{"formula": "Ca2Mg3Ga2", "sg": "C2/m", "xc": "r2SCAN", "nearest neighbours (Mg–Ga) [Å]": 2.83, "nearest neighbours (Ca–Ga) [Å]": 3.17}
{"formula": "Bi₃SnSb₄", "sg": "#38", "xc": "r2SCAN+rVV10", "width of hyperbolic range [eV]": 0.19, "mean interband ε2 from 800 to 2500 nm": 49}
{"formula": "WTi₂Zr", "sg": "#123", "xc": "r2SCAN", "interband ε2 (0.5 eV)": 66, "interband ε2 (0.75 eV)": 50, "interband ε2 (1 eV)": 34, "interband ε2 (1.25 eV)": 28, "interband ε2 (1.5 eV)": 29, "interband ε2 (2 eV)": 19}
{"formula": "InZrY₂", "sg": "#123", "xc": "r2SCAN", "absorption of a small sphere in water (400 to 700 nm) [μm²/μm³]": 20, "absorption of a small sphere in water (700 to 1350 nm) [μm²/μm³]": 4.5}